Computed values

[r2SCAN+rVV10] AlN(0001), with three F for every four top Al atoms, C atom (in C2H6In; bonded to 3 H and In) of reacted InMe3 (split into C2H6In (on Al and F) and CH3 (on Al)), coverage 1.00 per nm² (remark: the slab has an unscreened polarization field; other products may be lower): bond length C-H = 1.09 Å, bond length C-In = 2.10 Å, height above the adsorbate-free surface's top heavy atom = 2.9 Å
[r2SCAN-D4//ωB97X-D3(BJ) (ωB97X-V for some structures)] gas-phase ligand exchange Ru(C2H5)Cp(CO)2 + Al(CH3)3 → Ru(C2H5)(CH3)(CO)2 + Al(CH3)2Cp (remark: not checked against measurements): reaction enthalpy at 298 K = 160.1 kJ/mol
[B3LYP-D4/C-PCM] the first transition state in the aqueous cleavage of the Si-Si bond of SiH(NH2)2-SiH3 (a cluster model of silicon-rich nitride) by water, 3 further explicit waters, in pure water, associative path; at this point: Si-O forms and 2 H transfers: Si-Si distance (bond to the leaving group) = 2.337 Å, magnitude of the imaginary frequency = 882 cm-1, Si-O distance (forming bond) = 3.026 Å, angle between the forming bond and the bond to the leaving group = 66 degrees
[binary-encounter-Bethe (BEB) theory on G0W0 levels//ωB97X-D3(BJ)] gaseous Ru(acac)2, name: bis(acetylacetonato)ruthenium (remark: not checked against measurements): peak total electron-impact ionization cross section = 39.5 Å², electron energy at the peak of the ionization cross section = 78 eV
[transition-state theory on PBEsol with r2SCAN+rVV10's prefactor] one Ru atom adsorbed on the Au(111) slab with an applied equibiaxial tensile strain of 1.5% (remark: not checked against measurements; the prefactor is assumed, and may be tenfold off): rate per path of exchange with a surface atom (25 °C) = 17 s⁻¹, rate per path of exchange with a surface atom (100 °C) = 3000 s⁻¹, rate per path of exchange with a surface atom (250 °C) = 1.1e+06 s⁻¹, rate per path of exchange with a surface atom (400 °C) = 2.9e+07 s⁻¹
[HSE06-D3(BJ)//r2SCAN+rVV10 with a CCSD(T) cluster correction] α-cristobalite SiO2(101) surface with 4.9 single silanols/nm², etch step (*CH2)SiF(CH3)2 + H2O(g) → *CH3 + SiF(CH3)2(OH)(g) (H2O breaking the last Si-C back bond), simulation box with 1.63 nm² in-plane area (remark: r2SCAN+rVV10 missed its lab check on barriers): activation barrier (from the adsorbed state) = 2.49 eV, transition-state energy (relative to the separated reactants) = 1.86 eV, reverse barrier (from the adsorbed products) = 3.07 eV
[GGA-PBEsol] wurtzite BeO (P63mc), interstitial In, in the lowest form on its migration path (remark: a rival form or path lies close; not checked against measurements): relaxation volume (charge +1, Fermi level at the valence band top) = 26.2 Å³, relaxation volume (charge +1, Fermi level at the conduction band bottom) = 33.9 Å³
[GGA-PBEsol] InGaZnO4 (amorphous, surface OH: 6.9 nm⁻²), band of the O-H stretch of OH bonded to Ga (one mode per cell) at the reacting site before the step O-H* + O-SiH2(NEt2)* → (O)2SiH2* + HNEt2 (earlier: SiH2(NEt2)2 binds at O-H and loses NEt2 as HNEt2), computational cell 1.2 nm² in area (remark: one small patch, and a learned potential made the glass): mean length of the stretching bonds = 0.973 Å
[PBEsol ΔSCF on r2SCAN geometries] monoclinic HfO2 (P21/c), S on O's site next to Zr on Hf's site, charge 0, on the O site with 3 Hf at 2.04 to 2.14 Å, atom: Hf with 6 O at 2.04 to 2.33 Å and 1 S at 2.37 Å, 2.4 Å from the defect (remark: such values missed their lab check, which had only other elements; the frozen core may make Hf's shifts 10 to 20% too large): core-level Hf 4f binding-energy shift (relative to the perfect crystal) = -0.26 eV
[LAK on r2SCAN geometries] amorphous In-Ga-Zn-O (In:Ga:Zn = 2:1:2), Zn atom (bonded to 4 O; 3.11 Å from the defect) at interstitial H (charge -1; as a hydroxyl; nearest metals Zn at 2.5 Å, In at 2.7 Å, In at 2.8 Å, In at 3.0 Å and Zn at 3.1 Å) (remark: such values missed their lab check; a learned potential made the glass; metals trap two of the electrons, and in HSE06 such forms are almost never as stable as charge +1; includes a lasting rearrangement of the glass): quadrupole coupling C_Q of ⁶⁷Zn = -26.1 MHz
[r2SCAN on r2SCAN+rVV10 geometries] vitreous GeS2, reaction S-S + NH3 → S-NH2 + H-S of one molecule with one S-S bond, at one 2.05 Å bond picked for a low transition state and for a low product, with the attacked S bonded to 1 S and 1 Ge, and the leaving S to 1 S and 1 Ge at an angle of 104° to the bond (remark: barely checked against measurements; a learned potential made the glass; other bonds change too; probably about 0.2 eV too low, to judge by coupled cluster on molecules): transition-state energy (relative to the free gas and the empty glass) = 0.67 eV
[DD-r2SCAN] Si, Co-C pair (Co_i–C_Si), M_tot = 2 μ_B at q = +1, M_tot = 1 μ_B at q = 0 (remark: the pair isn't bound at some charges; such values missed their lab check): emission width at 0 K (electron capture at charge +1) = 0.21 eV
[RPBE ΔSCF on r2SCAN+rVV10 geometries] clean Pt(111), C atom (bonded to O and 2 C) of intact adsorbed acetylacetone (enol), at a coverage of 0.94/nm² (remark: its lab check passed, but had no case like this): core-level C 1s binding energy (from the Fermi level, calibrated to one measured line) = 285.64 eV
[TASK on r2SCAN geometries] yttrium-doped In2O3 (Ia-3) containing 4.8×10²⁰ cm⁻³ of substitutional Y_In (1.56% of that sublattice), ordered neutral dopants, site CN = 6 (O neighbors), undoped-host lattice (r2SCAN), site sym. 2, w/o SOC (remark: not checked against measurements; another form is close in energy, and other methods may prefer it): shift of the valence band edge on doping (aligned at the host's cores) = -0.008 eV, spectral weight kept by the valence band edge = 99 %, share of the valence band edge on Y = 0.0 %, shift of the conduction band edge on doping (aligned at the host's cores) = 0.049 eV, spectral weight kept by the conduction band edge = 98 %, share of the conduction band edge on Y = 0.3 %
[ωB97M-V/C-PCM//B3LYP-D4] F⁻-induced Si–Si bond scission in the silicon model cluster Si(SiH3)(OH)2–SiH3 in water, associative pathway, 4 additional explicit waters, etchant concentration 1 mol/L (remark: this method missed its lab check): Gibbs energy of the reactant complex relative to the separated reactants (25 °C) = 4.1 kJ/mol, Gibbs energy of the first transition state relative to the separated reactants (Si-F forms, 25 °C) = 35.9 kJ/mol, Gibbs energy of the first intermediate relative to the separated reactants (adduct, 25 °C) = 18.9 kJ/mol, Gibbs energy of the second transition state relative to the separated reactants (Si-Si breaks, 25 °C) = 28.1 kJ/mol, Gibbs energy of the second intermediate relative to the separated reactants (with the bond broken and a new group on the center, 25 °C) = 11.7 kJ/mol, Gibbs energy of the product complex relative to the separated reactants (25 °C) = -94.2 kJ/mol
[transition-state theory on rev-vdW-DF2//r2SCAN+rVV10] fluorinated α-Al2O3(0001), with 10.2 F per nm², ligand transfer F* + B(CH3)3 → CH3* + BF(CH3)2, which hands CH3 to a top Al atom (originally bonded to 2 O and 2 F), 1.37 nm² cell (remark: r2SCAN+rVV10 missed its lab check on barriers; the starting site has a lower form): log10 of the rate of crossing the barrier in s⁻¹ (from the gas at 1 Torr, per free site, 150 °C) = -2.4, log10 of the rate of crossing the barrier in s⁻¹ (from the gas at 1 Torr, per free site, 250 °C) = -1.9, log10 of the rate of crossing the barrier in s⁻¹ (from the gas at 1 Torr, per free site, 350 °C) = -1.6, log10 of the rate constant of crossing the barrier in s⁻¹ (from the adsorbed state, 150 °C) = 7.4, log10 of the rate constant of crossing the barrier in s⁻¹ (from the adsorbed state, 250 °C) = 8.2, log10 of the rate constant of crossing the barrier in s⁻¹ (from the adsorbed state, 350 °C) = 8.7
[DD-r2SCAN] rutile TiO2 (P42/mnm), Tc atom occupying a Ti lattice site, M_tot = 1 μ_B at q = +2, M_tot = 2 μ_B at q = +1 (remark: depends on the cell's size; such values missed their lab check): relaxation energy (charge +2, from the geometry of charge +1) = 0.86 eV, Huang Rhys factor (charge +2, from the geometry of charge +1) = 19, effective phonon energy (charge +2, along the +2/+1 configuration coordinate) = 36 meV, relaxation energy (charge +1, from the geometry of charge +2) = 0.91 eV, Huang Rhys factor (charge +1, from the geometry of charge +2) = 21, effective phonon energy (charge +1, along the +2/+1 configuration coordinate) = 35 meV
[rev-vdW-DF2] bare Mo(110), band of the bend of OH bonded to three Mo (the higher in wavenumber of 2 such; one mode per cell) at the reacting site before the step OH* → O* + H* (earlier: OH is adsorbed alone), 1.1 nm² cell (remark: such values missed their lab check in r2SCAN+rVV10): harmonic wavenumber = 586 cm-1
[r2SCAN with semicore states] amorphous gallium-zinc oxide (1:5 Ga:Zn), Zn atom (bonded to 4 O at 1.89 to 2.01 Å), melt-quench model no. 3, without defects (remark: such values missed their lab check; a learned potential made the glass): quadrupole coupling C_Q of ⁶⁷Zn = -21.6 MHz
[r²SCAN] InAs (F-43m) with Ga on 1.56% of the In sites (2.8×10²⁰ cm⁻³), periodic array of neutral dopants, at the undoped r2SCAN+rVV10 lattice, no spin-orbit coupling (remark: the same calculation in HSE06 missed its lab check): theoretical change in the band gap on doping (between the host-like band edges) = -0.014 eV
[DD-PBE0 on HSE06 geometries] bixbyite In2O3, Os atom occupying an In lattice site, charge +3, spin 1, on the In site with 6 O at a mean 2.19 Å, about C2 symmetry, nucleus: Os with 6 O at 1.85 to 2.08 Å, part of the defect and with the most spin: net spin on the atom (in its Voronoi cell) = 1.298 electrons
[GGA-PBEsol] β-Si3N4(0001) with 6.0 NH2/nm² and 6.0 NH/nm², band of the Si-N stretch of NH bonded to Hf and Si (mixed with the motion of the slab's own bonds; twist of NH2 bonded to Hf and Si; 2 modes per cell) at the reacting site before the step N-Hf(NH2)(NMe2)2* + NH3 → N-Hf(NH2)2(NMe2)* + HNMe2 (earlier: Hf(NMe2)4 binds at N-H and loses NMe2 as HNMe2, then NH3 replaces the grafted group's NMe2 with NH2, releasing HNMe2), computational cell 1.5 nm² in area (remark: such values missed their lab check in r2SCAN+rVV10): harmonic wavenumber (intensity-weighted mean) = 865 cm-1
[LDA] wurtzite ZnO doped with 4.17% Co on the cation sites, no applied stress, one quasirandom Zn46Co2O48 supercell, lowest-energy route found for polarity inversion of 48 f.u., path unconstrained (remark: not checked against measurements; a structure has almost no gap, so the k-mesh may be too coarse): switching barrier = 65.4 meV per formula unit
[r2SCAN ΔSCF on r2SCAN+rVV10 geometries] hexagonal La2O3 with a bare (0001) surface, surface O atom (bonded to 4 La; 0.7 Å below the adsorbate-free surface's top heavy atom) beside reacted SiHMe3 (split into C3H9Si (on O) and H (on La)), at a coverage of 0.83/nm² (remark: its lab check passed, but had no case like this; the substrate's O line converged slowly; other products may be lower): initial-state part of the O 1s shift (relative to the substrate's own line) = -0.14 eV
[a mean-field microkinetic model on rev-vdW-DF2 (worse than guessing on published processes)] thermal ALD of Rh on Rh(100) from Rh(CH2CHCHCH2)Cp, then O2, doses: 10 Pa for 2 s then 100 Pa for 10 s, with 5 s purges (remark: this model missed its lab check; the precursor already loosens a ligand as it lands; the model has no sink for the precursor's carbon, so any that stays limits growth; saturation is unsure, as dense layers rebuild the surface; self-limited growth): net Rh growth per cycle (200 °C) = 2.7 atoms/nm², net Rh growth per cycle (300 °C) = 2.0 atoms/nm², net Rh growth per cycle (400 °C) = 1.7 atoms/nm²
[r²SCAN] H interstitial in amorphous In-Ga-Zn-O (In:Ga:Zn = 3:2:1), total charge -1, r(H–Zn) = 1.73 Å, r(H–In) = 1.99 Å, r(H···O) = 2.51 Å to the nearest O (remark: a learned potential made the glass; this method's wavenumbers just missed their lab check): highest harmonic wavenumber of H = 1365 cm-1, Bader charge of H = -0.44 e
[HSE06 on r2SCAN geometries] amorphous In-Ga-Zn-O (In:Ga:Zn = 3:1:1), O atom (neighbours Ga at 1.88 Å (which has 4 O), In at 2.16 Å (5 O), In at 2.19 Å (3 O), In at 2.40 Å (6 O); 2.51 Å from the defect) at an O vacancy holding two H (charge 0; as two H on metals; the missing O was bonded to 2 In and 1 Ga; nearest metals In at 1.8 Å, Ga at 2.0 Å, In at 2.9 Å, Zn at 3.1 Å and In at 3.3 Å) (remark: such values missed their lab check; a learned potential made the glass; includes a lasting rearrangement of the glass; the sign means little, as η is near 1): quadrupole coupling C_Q of ¹⁷O = 2.24 MHz, field-gradient asymmetry η = 0.96
[rev-vdW-DF2] CH3CHO on Al/Cu-terminated η2-CuAl(001) (axis setting b < c < a): shortest bond from adsorbate C to surface Al = 2.08 Å, shortest bond from adsorbate O to surface Al = 1.76 Å, longest C-H bond length within the adsorbate = 1.11 Å, C-C bond length within the adsorbate = 1.52 Å, C-O bond length within the adsorbate = 1.42 Å
[r2SCAN+rVV10] α-AlF3 (11-20) surface, reaction Al* + F* + HI(g) → AlI* + HF(g) at a top Al atom (originally bonded to 5 F), periodic surface cell, 1.39 nm² in area (remark: not checked against measurements): reaction energy of the ligand's uptake = 0.36 eV
[PBEsol (partly with r2SCAN force constants) + T-matrix and Boltzmann transport] 4H-SiC (P63mc), Pd on C's site, 4H polytype, hexagonal (h) C site, neutral, 1e20 defects/cm³, 300 K, relaxation-time approximation (remark: the same calculation in r2SCAN missed its lab check; from a small supercell, whose images affect the defect strongly): phonon frequency (below which 50% of the heat is carried) = 2.6 THz, phonon mean free path (below which 50% of the heat is carried) = 430 nm
[r2SCAN+rVV10] monoclinic P21/c structure of ZrO2 doped with aluminum on 12.5% of the cation sites, compensated by vacancies on 3.12% of the O sites, the dopants being clustered on neighbouring sites, Zr28Al4O62 supercell, zero stress: effective coordination number of Al = 5.1, mean bond length of Al = 1.908 Å, effective coordination number of Zr = 6.5, mean bond length of Zr = 2.130 Å, effective coordination number of O = 3.3, mean bond length of O = 2.099 Å
[PBEsol ΔSCF on r2SCAN geometries] monoclinic ZrO2 (P21/c), Sr-Al pair (Sr_Zr–Al_Zr), charge -3, atom: Sr with 7 O at 2.30 to 2.57 Å, part of the defect (remark: such values missed their lab check, which had only other elements): core-level Sr 3d binding-energy shift (relative to Sr on Zr's site at charge -2) = 0.20 eV